Computed values

Calculations on AgHgI2 (P3m1) with r²SCAN yield an atomic volume of 40 A^3/atom. With GGA-PBEsol, we obtain for an atomically thin sheet of In2GaSe3 (-1% uniaxial strain along the shortest lattice vector) a VBM depth below vacuum of 5.9 eV. With GGA-PBE, we obtain for TaMo (Cmmm, #65) an a of 3.239 Å, a b-axis lattice constant of 4.661 Å, a lattice parameter c of 4.482 Å, a theoretical density of 13.59 g cm⁻³, an average nearest-neighbor distance of 2.765 Å and a min. Mo–1NN distance of 2.765 Å. With HSE, we obtain for Sn3SiSe8 (P-3m1) a theoretical E_g^dir of 1.351 eV.